Within r2SCAN+U, delafossite CuAlO2 (R-3m) (temperature: 300) is found to have a mean lattice thermal conductivity with one isotope of each element at 300 K by the Boltzmann equation in r2SCAN+U of 58.66 W/(m K), a share of the heat-carrying phonons' scattering that is by four-phonon collisions at 300 K by the Boltzmann equation in r2SCAN+U of 10.6 % and a free path beyond which half of the heat is carried at 300 K by the Boltzmann equation in r2SCAN+U of 61.7 nm.
HfW24O50 (P3) (temperature: 300, grain: 50) was studied in r2SCAN+U, where its mean lattice thermal conductivity with one isotope of each element at 300 K by the Boltzmann equation in r2SCAN+U equals 15.86 W/(m K), its share of the heat-carrying phonons' scattering that is by four-phonon collisions at 300 K by the Boltzmann equation in r2SCAN+U equals 1.4 % and its free path beyond which half of the heat is carried at 300 K by the Boltzmann equation in r2SCAN+U equals 282.9 nm.
MgNiTiO(PO4)2 (Pnma) was studied in r2SCAN+U (remark: without scattering by spins), where its mean lattice thermal conductivity with one isotope of each element at 300 K by the Boltzmann equation in r2SCAN+U equals 2.11 W/(m K).
Within r2SCAN+U, ZnPt3O7 (P2/m) (temperature: 300) is found to have a mean lattice thermal conductivity with one isotope of each element at 300 K by the Boltzmann equation in r2SCAN+U of 28.22 W/(m K), a share of the heat-carrying phonons' scattering that is by four-phonon collisions at 300 K by the Boltzmann equation in r2SCAN+U of 8.0 % and a free path beyond which half of the heat is carried at 300 K by the Boltzmann equation in r2SCAN+U of 67.1 nm.
orthorhombic CuTa2O6 (temperature: 300) was studied in r2SCAN+U (remark: without scattering by spins), where its mean lattice thermal conductivity with one isotope of each element at 300 K by the Boltzmann equation in r2SCAN+U equals 9.37 W/(m K).
Within r2SCAN+U, CuBe3AlO5 (R3m) (temperature: 300) is found to have a mean lattice thermal conductivity with one isotope of each element at 300 K by the Boltzmann equation in r2SCAN+U of 88.11 W/(m K), a share of the heat-carrying phonons' scattering that is by four-phonon collisions at 300 K by the Boltzmann equation in r2SCAN+U of 6.0 % and a free path beyond which half of the heat is carried at 300 K by the Boltzmann equation in r2SCAN+U of 51.7 nm.
Within r2SCAN+U, MnAlBO4 (Pnma) (temperature: 300) (remark: without scattering by spins) is found to have a mean lattice thermal conductivity with one isotope of each element at 300 K by the Boltzmann equation in r2SCAN+U of 8.46 W/(m K).
Within r2SCAN+U, TiTaVO6 (I4_1md) (temperature: 300) (remark: without scattering by spins) is found to have a mean lattice thermal conductivity with one isotope of each element at 300 K by the Boltzmann equation in r2SCAN+U of 3.72 W/(m K).